First-principles data

barium tungsten oxide (BaWO4) (I41/a) (at a pressure of 6 GPa) was studied in DFT-r2SCAN (remark: doubtful), where its harmonic mean of the directional hole effective masses equals 2.684 mₑ. Within DFT-PBEsol, ordered Sc0.8Ga0.2N (R-3m) (remark: doubtful: the gap is so narrow that the bands may be inverted) is found to have a harmonic mean of the directional hole effective masses of 0.630 mₑ. Within DFT-r2SCAN, SnSi11 (C2) (lattice fixed to that of GeSi11) is found to have a harmonic mean of the directional hole effective masses of 0.216 mₑ. Al5InP6 (P31m) was studied in PBEsol+D3, where its harmonic mean of the directional hole effective masses equals 0.402 mₑ. ZnCd2Te3 (I-4m2) was studied in DFT (LDA), where its harmonic mean of the directional hole effective masses equals 0.152 mₑ. SnHfSr2O6 (P4/mmm) (at a pressure of 5 GPa) was studied in BLYP (remark: doubtful), where its harmonic mean of the directional hole effective masses equals 1.379 mₑ. Within DFT-PBE, silicon(IV) oxide (SiO2) (Fddd) is found to have a harmonic mean of the directional hole effective masses of 2.381 mₑ. Sn3CdO4 (P4mm) was studied in rVV10, where its harmonic mean of the directional hole effective masses equals 0.930 mₑ.